First-principles data

- InNbO4 (space group C2/m), Cl on O's site, site 4i at 0.13 0 0.99: r2SCAN with HSE06 band edges (remark: further charges may be stable) transition level below conduction band (+1/0) 1.06 eV
- monoclinic SrNb2O6, niobium-on-strontium antisite: r2SCAN with HSE06 band edges (remark: further charges may be stable) transition level below conduction band (+3/+2) 1.10 eV, transition level below conduction band (+2/+1) 0.56 eV
- Pb2Ti3O8 (space group #12), niobium-on-titanium substitution, Wyckoff position 4h (0, 0.26, 0.5): DD-RSH-CAM (remark: further charges may be stable) transition level below conduction band (+1/0) 0.77 eV
- MgNb2O6 (space group Pbcn), O vacancy, site 8d at 0.08 0.12 0.59: r2SCAN with HSE06 band edges (remark: further charges may be stable) transition level below conduction band (+2/+1) 1.47 eV
- ScWN3 (space group P21/m), W vacancy: r2SCAN with HSE06 band edges (remark: further charges may be stable) transition level below conduction band (0/-1) 0.40 eV
- Lu2WO6 (space group #13), interstitial lutetium: r2SCAN with HSE06 band edges transition level below conduction band (+3/+2) 1.18 eV
- Zn2WO4 (space group #15), rhenium-on-tungsten substitution: r2SCAN with HSE06 band edges transition level below conduction band (-2/-3) 0.21 eV
- CaMgB14 (space group #74), vacancy on the boron sublattice, Wyckoff position 8h (0, 0.14, 0.38): HSE transition level below conduction band (-1/-2) 0.15 eV
- Mo2O4(P2O7) (space group #62), vacancy on the oxygen sublattice, 4c position, (x, y, z) = (0.05, 0.25, 0.08): HSE (remark: further charges may be stable) transition level below conduction band (+1/0) 1.11 eV
- Ga4SiO8 (space group #12), chlorine-on-oxygen substitution, 4i site at (0.35, 0, 0.54): r2SCAN with HSE06 band edges transition level below conduction band (0/-1) 0.42 eV
- AgCd2AlO4 (space group #121), cobalt-on-aluminum substitution: r2SCAN with HSE06 band edges transition level below conduction band (+1/0) 0.15 eV
- hexagonal GeSb2Te4 (space group #166), vacancy on the antimony sublattice: HSE transition level below conduction band (0/-1) 0.59 eV, transition level below conduction band (-1/-2) 0.59 eV, transition level below conduction band (-2/-3) 0.59 eV
- YBO2Se (space group #36), nitrogen-on-oxygen substitution, at (0, 0.03, 0.08), Wyckoff 4a: r2SCAN with HSE06 band edges transition level below conduction band (0/-1) 3.16 eV
- Ba2OTe (space group P4/nmm), F on Te's site: r2SCAN+rVV10 with HSE06 band edges transition level below conduction band (+1/0) 0.21 eV
- monoclinic AlNbO4, fluorine-on-oxygen substitution, 4i site at (0.14, 0, 0.03): r2SCAN with HSE06 band edges transition level below conduction band (+1/0) 0.95 eV
- SrVO2(SeO3)F (space group #61), chlorine-on-oxygen substitution, 8c position, (x, y, z) = (0.13, 0.61, 0.39): HSE transition level below conduction band (0/-1) 0.99 eV
- Sr5Ga6O14 (space group #14), gallium-on-strontium antisite, 4e site (0.16, 0.09, 0.47): r2SCAN with HSE06 band edges transition level below conduction band (+1/0) 1.58 eV
- Ba4Nb2O9 (space group #176), lanthanum-on-barium substitution, on the 2b lattice site at 0, 0, 0: r2SCAN with HSE06 band edges transition level below conduction band (+1/0) 0.77 eV
- ordered Sr0.5Ca0.5F2 (space group #166), interstitial strontium: r2SCAN with HSE06 band edges (remark: further charges may be stable) transition level below conduction band (+2/+1) 0.98 eV, transition level below conduction band (+1/0) 0.81 eV
- Ba2LaNbO6 (space group #12), vacancy on the oxygen sublattice, 4i site at (0.27, 0, 0.2): HSE (remark: further charges may be stable) transition level below conduction band (+1/0) 0.27 eV
- Y(BH4)3 (space group #226), interstitial yttrium: r2SCAN with HSE06 band edges (remark: further charges may be stable) transition level below conduction band (+1/0) 1.09 eV
- WO3 (space group P-421m), interstitial Cu: r2SCAN with HSE06 band edges (remark: The perfect crystal gains by a distortion that a defect or a carrier set off in another calculation, so it is probably unstable at 0 K, and these numbers are for the undistorted form) transition level below conduction band (+2/+1) 0.42 eV, transition level above valence band (+1/0) 2.47 eV
- valentinite (Sb2O3), iron-on-antimony substitution: r2SCAN with HSE06 band edges (remark: further charges may be stable) transition level below conduction band (-1/-2) 0.25 eV
- Mg4Sb2O9 (space group P-3c1), O vacancy, site 6f at 0.29 0 0.25: DD-RSH-CAM transition level below conduction band (-1/-2) 0.17 eV
- Sr2ZrO4 (space group Pbam), Nb on Zr's site: DD-RSH-CAM transition level below conduction band (0/-1) 0.85 eV
- Ca2Sb2O7 (space group #74), interstitial antimony: DD-RSH-CAM (remark: further charges may be stable) transition level below conduction band (+2/+1) 0.26 eV
- double perovskite Sr2InNbO6 (space group #14), vacancy on the oxygen sublattice, 4e site (0.26, 0.73, 0.46): r2SCAN with HSE06 band edges transition level below conduction band (-1/-2) 0.42 eV
- alpha-Bi2Ti4O11, interstitial titanium: r2SCAN with HSE06 band edges (remark: further charges may be stable) transition level below conduction band (+4/0) 0.39 eV
- Bi3InMo2O12 (space group #15), vacancy on the oxygen sublattice, Wyckoff position 8f (0.1, 0.04, 0.72): DD-RSH-CAM (remark: further charges may be stable) transition level below conduction band (+2/0) 1.16 eV
- Ba3ZnNb2O9 (space group #164), cobalt-on-zinc substitution: r2SCAN with HSE06 band edges (remark: further charges may be stable) transition level below conduction band (0/-1) 0.71 eV
- alpha-Si3N4 (space group #159), interstitial silicon: r2SCAN with HSE06 band edges transition level below conduction band (-2/-4) 0.05 eV
- ordered PbZr0.75Ti0.25O3 (space group #6), vacancy on the oxygen sublattice, on the 1b lattice site at 0.11, 0.5, 0.43: DD-RSH-CAM (remark: further charges may be stable; The perfect crystal gains by a distortion that a defect or a carrier set off in another calculation, so it is probably unstable at 0 K, and these numbers are for the undistorted form) transition level below conduction band (+2/+1) 1.05 eV, transition level below conduction band (+1/0) 0.91 eV